Simulation summary

Crystal, Symmetry, Functional, Harmonic mean of the directional hole effective masses [m₀]
Sc2TaBiO8, I-4, r²SCAN+rVV10, 1.924